{"compound": "Be2SSe", "space_group": "P-4m2", "system": "at 1.5 GPa", "method": "SOGGA", "min. optical phonon freq. at Γ (imag. as negative) [cm-1]": 175.9}
{"compound": "α-Bi2Te3", "system": "+3% uniaxial strain along [11-20]", "method": "SevenNet-l3i5+D3(BJ) (machine-learned potential)", "min. optical phonon freq. at Γ (imag. as negative) [cm-1]": 37.67}